Computed values

r²SCAN run on tetragonal Ta4VSi3(411) (I4/mcm) finished: workfunction = 4.19 eV
r²SCAN run on tetragonal NaPd2Ag(114) (I4/mmm) finished: workfunction = 3.68 eV
GGA-PBEsol run on hexagonal Zr2GeN(10-10) (P6_3/mmc) finished: workfunction = 3.42 eV
r2SCAN+rVV10 run on rhombohedral La4N3(0001) (R-3m) finished: workfunction = 3.80 eV
r²SCAN run on Ni3Pt2 (P-1), (102) surface finished: workfunction = 5.03 eV
r²SCAN run on cubic Ta2WRe(211) (Fm-3m) finished: workfunction = 4.14 eV
vdW-DF-cx run on orthorhombic Sr3Ir(010) (Cmcm) finished: workfunction = 2.85 eV
r²SCAN run on tetragonal Ti2AuBe2(201) (P4/mbm) finished: workfunction = 4.42 eV
r²SCAN run on cubic Co2HfAl(210) (Fm-3m) finished: workfunction = 3.97 eV
r2SCAN+rVV10 run on orthorhombic NaSn2Se3(105) (Immm) finished: workfunction = 4.53 eV
r2SCAN+rVV10 run on tetragonal TaCu(110) (P4/nmm) finished: workfunction = 4.88 eV
r2SCAN+rVV10 run on orthorhombic La3B2N4(100) (Immm) finished: workfunction = 3.11 eV